First-principles data

When KNaFeAlO<sub>4</sub> (P4<sub>1</sub>, No. 76) is calculated with r²SCAN+U, the misfit strain for the best symmetry-preserving match to sapphire(0001) is 1.9 %, the minimum coincidence cell area A<sub>min</sub> on sapphire(0001) for strain up to 2% is 59 Å², the misfit strain for the best simple symmetry-preserving match to Si(001) is 1.9 % and the misfit strain for the best simple match to sapphire(0001) is 1.9 %.